With transition-state theory on ωB97M(2)//PBE0-D3(BJ), we obtain for the gas-phase reaction Sn(NMe2)4 + NH3 → Sn(NH2)(NMe2)3 + HNMe2 (remark: not checked against measurements; the barrier from the reactants' complex may be much higher) a log10 of the pseudo-first-order rate coefficient (s⁻¹) at 200 °C under 100 Pa of the co-reactant of -2.0, a log10 of the pseudo-first-order rate coefficient (s⁻¹) at 300 °C under 100 Pa of the co-reactant of -1.1 and a log10 of the pseudo-first-order rate coefficient (s⁻¹) at 400 °C under 100 Pa of the co-reactant of -0.5.